compound & theory & ΔE‡ from the separately adsorbed reactants [eV] \\
\hline
step in which adsorbed CH3C(C)CC(CH2)CH2 and adsorbed O react to give adsorbed CH3C(C)CC(CH)CH2 and adsorbed OH on Ru(10-15) & RPBE//rev-vdW-DF2 & 1.72 \\